Q: What does PBEsol give for Mn2CoNiSb2 (space group R3m)?
A: The unit-cell edge length a is 4.073 Å and the lattice parameter c is 20.03 Å.

Q: What does r²SCAN+D3(BJ) give for a two-dimensional crystal of Mo2SSe3 (space group Pmn2_1) (layer count 1)?
A: The ⟨d_NN⟩ is 2.464 Å, the height difference Δz between the highest and lowest atoms is 3.370 Å, the unit-cell edge length a is 3.270 Å and the unit-cell parameter b is 5.660 Å.

Task: estimate the PBE result for the (11-20) surface of HfTaN2 (space group P-6m2) (9.1 Å film).
Answer: γ_surf 2.3 J m-2

Task: estimate the PBE+D3(BJ) result for CuInP2Se6 (space group P-31c).
Answer: atomic volume 23 A^3/atom

Q: What does HSE06@PBE give for a two-dimensional crystal of Sb2S3 (space group C2/m) (layer count 1)?
A: The theoretical bandgap is 1.9 eV.
In the lab, bulk Sb2S3 (orthorhombic, Pnma) shows a band gap of 1.7 eV (300 K).

Q: What does PBEsol give for InGaNAs (space group P3m1)?
A: The atomic volume is 19 A^3/atom.

Task: estimate the PBE result for the V_Hf⁰ defect in HfZrO4 (space group P2_1/m) (24-atom supercell).
Answer: theoretical gap between the highest occupied and lowest unoccupied levels 0.000 eV

Task: estimate the r2SCAN result for Cs2Al2As2O7 (space group Imm2).
Answer: atomic volume 19 A^3/atom